DFT results

O8 Sn1 Zr3 (P$\bar{4}$3m, #215)
functional: r²SCAN shifted to the HSE06 gap
direct optical absorption onset E$_{onset}$ at 10 μm⁻¹: 5.98 eV
589 nm absorption coefficient due to k-conserving transitions: 0.00 per μm
η$_{max}$ of an ideal 0.5 μm thick solar cell (direct transitions only): 0.0 %